DFT results

Within GLLB-SC, ZrO₂ (space group P4₂/nmc) (+2% [001] uniaxial strain) is found to have a computed band gap of 7.32 eV. In the lab, unstrained ZrO2 (tetragonal, P42/nmc) shows a band gap of 5.8 eV. NaBaAlH₆ (space group F4̄3m) was studied in PET-OMAD-S+D3(BJ) (machine-learned potential), where its bulk modulus equals 37 GPa. OsGaTl (space group I4mm) (in the unit cell of OsGaAl) was studied in vdW-DF-cx, where its computed band gap equals 0.00 eV. GaAl₃P₂Sb₂ (space group P4̄m2) (+2% [001] uniaxial strain) was studied in PBEsol (remark: without LO-TO splitting), where its top optical phonon equals 399 cm⁻¹. Sc₂In₂Y₃N₇ (space group R3m) was studied in r2SCAN, where its computed band gap equals 1.29 eV. Within HSE06, ZrScAg₈ (space group P4/m) is found to have a density of states within about 0.4 eV of the Fermi level of 0.222 states/eV per atom, a highest zone-centre vibration of the computed cell of 208.1 cm⁻¹ and an energy of mixing from ZrAg4 and ScAg4 in the I4/m structure of -10.17 meV/atom. TiPd₄ (space group I4/m) was studied in LAK (remark: doubtful: it includes the strain energy of another functional's geometry), where its energy of formation equals -0.36 eV per atom. Within PBEsol, Cd₂GeSiAs₃P (space group P1) is found to have a volume of 23.6 Å³ per atom. ScAlTa₂O₈ (space group P2/m) was studied in PBEsol, where its lowest optical phonon at the zone centre (negative if imaginary) equals 44.03 cm⁻¹, its mean electronic relative permittivity equals 4.991 and its long-wavelength refractive index (mean over directions) equals 2.234. Within PBEsol, VNb2 (space group Cmmm) is found to have a volume of 16.1 Å³ per atom. Within PET-OMat-S (machine-learned potential), AlN (space group Fm-3m) (-0.5% biaxial strain in the (001) plane) is found to have an energy relative to the unstrained cell of 0.517 meV/atom and a mean in-plane stress, positive in tension of -2.043 GPa. Within PBEsol, Al₅P₃As₂ (space group R3m) (-1.2% biaxial strain parallel to (0001)) is found to have an energy relative to the unstrained cell of 3.526 meV/atom and a mean in-plane stress, positive in tension of -2.177 GPa. Within DD-r²SCANH, MgCd₃Zn₂Se₆ (space group P3m1) (+2.4% biaxial strain parallel to (112̄0)) is found to have a computed smallest direct gap of 2.035 eV. Within LDA (VWN), CuPd₃ (space group I4/mmm) is found to have a density of states within about 0.2 eV of the Fermi level of 1.361 states/eV per atom and a mean Fermi velocity of 2.437 10⁵ m/s. Within PBEsol, Ca₃AlO₄F (space group I4/mcm) (in the unit cell of Sr₃AlO₄F) is found to have a computed smallest direct gap of 3.887 eV. BaMg₂N₂ (space group P3̄m1) was studied in N12, where its computed smallest direct gap equals 1.161 eV. Ta₃ZrW₂ (space group P4/mmm) was studied in PBEsol, where its bulk modulus equals 198 GPa. V₈Pd (space group I4/mmm) was studied in MEAM (force field) (remark: without LO-TO splitting), where its top optical phonon equals 264 cm⁻¹. Within PET-OMAD-S (machine-learned potential), In₃AlAs₂Sb₂ (space group Pmm2) is found to have a lowest optical phonon at the zone centre (negative if imaginary) of 37.65 cm⁻¹. Ir₂In₂B (space group C2/m) was studied in LDA, where its computed band gap equals 0.00 eV. Within LDA+U, LaYV₂O₈ (space group I4̄m2) (remark: doubtful) is found to have a hole mass (harmonic mean over directions) of 1.426 m_e. SnAs₃ (space group Pmm2) was studied in HSE06 (remark: doubtful), where its mean Fermi velocity equals 8.975 10⁵ m/s. Ca₂SSe (space group P4/mmm) (+1.5% biaxial (001) strain at constant perpendicular cell length) was studied in HSE06, where its computed band gap equals 3.28 eV. Within r2SCAN, Cu₂Sn₂As₃Sb (space group C2) is found to have a lowest optical phonon at the zone centre (negative if imaginary) of 62.22 cm⁻¹.